Computed values

[RPBE] tungsten diffusion along the (10-11)[1-210] symmetric tilt grain boundary in hexagonal close-packed ruthenium (remark: the same calculation in r2SCAN missed its lab check): migration barrier of the W_Ru–V_Ru complex in the [1-210] direction = 1.85 eV, migration barrier of the W_Ru–V_Ru complex in the [10-1-2] direction = 2.38 eV